First-principles data

We ran PBEsol on orthorhombic Zr3Bi2Sn (Cmcm, #63) and found that its electronic density of states near the Fermi level (within about 0.4 eV) is 0.842 states/eV per atom, its G_VRH is 42.87 GPa, its Young's modulus (Voigt–Reuss–Hill average) is 111.6 GPa, its νH is 0.301, its longitudinal acoustic velocity (polycrystalline average) is 4.028 km/s and its polycrystalline transverse sound velocity is 2.147 km/s. When orthorhombic Ti6Nb3FeIr2 (Cmmm, #65) is calculated with mBEEF, the electronic density of states near the Fermi level (within about 0.4 eV) is 0.878 states/eV per atom, the degree of spin polarisation around EF is 5.91 % and the maximum atom-resolved spin moment is 1.476 μ_B. When trigonal In3B3As4Sb2 (P3m1, #156) is calculated with PBEsol, the electronic density of states near the Fermi level (within about 0.4 eV) is 0.245 states/eV per atom. We ran optB86b-vdW on cubic LuCu6N8 (Fm-3m, #225) (cell parameters taken from LuCu6O8) (remark: doubtful: the run may have ended in a false, metastable or unconverged electronic or spin state) and found that its electronic density of states near the Fermi level (within about 0.4 eV) is 0.652 states/eV per atom and its maximum atom-resolved spin moment is 0.000 μ_B. We ran OFR2 on monoclinic Ag2AsF8 (C2/m, #12) (cell parameters taken from Ag2SbF8) and found that its electronic density of states near the Fermi level (within about 0.4 eV) is 0.270 states/eV per atom. When tetragonal GdSn3 (P4/mmm, #123) (under uniaxial strain of -0.5% in the [110] direction) is calculated with PBEsol+U+SOC, the electronic density of states near the Fermi level (within about 0.4 eV) is 0.478 states/eV per atom, the maximum atom-resolved spin moment is 6.905 μ_B and the maximum on-site orbital magnetic moment (absolute value) is 0.005 μ_B. We ran LDA on CoNiAgAl3 (P4mm) and found that its electronic density of states near the Fermi level (within about 0.4 eV) is 0.417 states/eV per atom, its degree of spin polarisation around EF is 1.36 % and its maximum atom-resolved spin moment is 0.380 μ_B. We ran PBEsol on CuGa4MnSe8 (R3m) and found that its electronic density of states near the Fermi level (within about 0.4 eV) is 0.301 states/eV per atom, its degree of spin polarisation around EF is -14.08 % and its maximum atom-resolved spin moment is 3.334 μ_B. We ran r2SCAN on triclinic TaVPt2Se8 (P-1, #2) and found that its electronic density of states near the Fermi level (within about 0.4 eV) is 0.348 states/eV per atom, its degree of spin polarisation around EF is 53.99 % and its maximum atom-resolved spin moment is 1.790 μ_B. When trigonal SnTa3Se6Te2 (P3m1, #156) (under an applied pressure of 4.5 GPa) is calculated with r²SCAN+rVV10, the electronic density of states near the Fermi level (within about 0.4 eV) is 0.509 states/eV per atom. We ran r2SCAN on trigonal Hf6PtSn (P-3, #147) and found that its electronic density of states near the Fermi level (within about 0.4 eV) is 0.780 states/eV per atom. When Ti4Mn2Ir4NiPtAl4 (I-42m) is calculated with r2SCAN, the electronic density of states near the Fermi level (within about 0.4 eV) is 0.298 states/eV per atom. We ran BEEF-vdW on trigonal Pb4Zn2Se5Te (P3m1, #156) (cell parameters taken from Cd4Zn2Se5Te) and found that its electronic density of states near the Fermi level (within about 0.4 eV) is 0.165 states/eV per atom. We ran r2SCAN on monoclinic W3MoGe2Si6 (Pm, #6) (under uniaxial strain of +2% in the [010] direction) and found that its electronic density of states near the Fermi level (within about 0.4 eV) is 0.125 states/eV per atom, its energy difference ΔE with respect to the unstrained lattice is 7.031 meV per atom and its uniaxial normal stress (compression negative) is 8.193 GPa. We ran HSE06 on monoclinic ordered Ta0.5Nb0.5N (Pm, #6) (ordered Pm structure with 42% unlike-atom pairs) and found that its electronic density of states near the Fermi level (within about 0.4 eV) is 0.090 states/eV per atom. When cubic Ta3TiMn8In4 (Pm-3m, #221) is calculated with PBEsol+SOC (remark: doubtful), the electronic density of states near the Fermi level (within about 0.4 eV) is 0.874 states/eV per atom, the maximum atom-resolved spin moment is 1.362 μ_B and the maximum on-site orbital magnetic moment (absolute value) is 0.047 μ_B. When tetragonal Fe6IrPtAl8 (I4/mmm, #139) is calculated with BEEF-vdW, the electronic density of states near the Fermi level (within about 0.4 eV) is 0.822 states/eV per atom, the degree of spin polarisation around EF is -46.79 % and the maximum atom-resolved spin moment is 0.723 μ_B. When rhombohedral W3Zn3O8 (R-3m, #166) is calculated with TM, the electronic density of states near the Fermi level (within about 0.4 eV) is 0.286 states/eV per atom. We ran BEEF-vdW on CoNi2Sn8 (P-1) and found that its electronic density of states near the Fermi level (within about 0.4 eV) is 0.539 states/eV per atom. We ran LDA on cubic WS2 (Pa-3, #205) and found that its electronic density of states near the Fermi level (within about 0.4 eV) is 1.010 states/eV per atom. We ran LDA on tetragonal Ti2Ru4Ni2Al3Si (I4mm, #107) (-3% (001) biaxial strain, out-of-plane dimension fixed) and found that its electronic density of states near the Fermi level (within about 0.4 eV) is 0.423 states/eV per atom. When rhombohedral MnFe2Al4 (R-3m, #166) is calculated with MS-PBEl, the electronic density of states near the Fermi level (within about 0.4 eV) is 0.617 states/eV per atom and the maximum atom-resolved spin moment is 3.150 μ_B. We ran BEEF-vdW on monoclinic GeSnC (P2/c, #13) (remark: doubtful: the cells may differ in a second way, such as a distortion that only some of them made, so their differences needn't come from the stated change) and found that its electronic density of states near the Fermi level (within about 0.4 eV) is 0.086 states/eV per atom. When monoclinic HfMoZr4N6 (Pm, #6) is calculated with HLE17, the electronic density of states near the Fermi level (within about 0.4 eV) is 0.363 states/eV per atom. When orthorhombic TiCu3Al8 (C222, #21) (under an applied pressure of 6 GPa) is calculated with PBEsol, the electronic density of states near the Fermi level (within about 0.4 eV) is 0.397 states/eV per atom. When ZrNbFe2P2 (Pmn21) (+1.5% shear strain between [001] and [010]) is calculated with HSE06 (remark: doubtful: the average over energy may be far from the value at the Fermi level itself, and can even change the other way), the electronic density of states near the Fermi level (within about 0.4 eV) is 0.381 states/eV per atom. We ran PBEsol on hexagonal AgAuIn4 (P-6m2, #187) (remark: doubtful) and found that its electronic density of states near the Fermi level (within about 0.4 eV) is 0.305 states/eV per atom. When orthorhombic CoIn2 (Fddd, #70) (under uniaxial strain of -1.5% in the [001] direction) is calculated with AM05, the electronic density of states near the Fermi level (within about 0.4 eV) is 0.938 states/eV per atom. When rhombohedral Mo6Ni7 (R-3m, #166) is calculated with r2SCAN, the electronic density of states near the Fermi level (within about 0.4 eV) is 1.134 states/eV per atom. When MnNi2 (C2/m) (+1.5% uniaxial strain along [010]) is calculated with N12, the electronic density of states near the Fermi level (within about 0.4 eV) is 1.200 states/eV per atom and the maximum atom-resolved spin moment is 2.950 μ_B. We ran PBEsol on Nb2RuAg3 (P63/mmc) and found that its electronic density of states near the Fermi level (within about 0.4 eV) is 1.052 states/eV per atom, its G_VRH is 47.38 GPa, its Young's modulus (Voigt–Reuss–Hill average) is 130.2 GPa, its C11 is 271.2 GPa, its C12 is 192.0 GPa and its C13 is 103.5 GPa. We ran HISS on tetragonal Cu9Zn2Ge (P4/mmm, #123) and found that its electronic density of states near the Fermi level (within about 0.4 eV) is 0.186 states/eV per atom.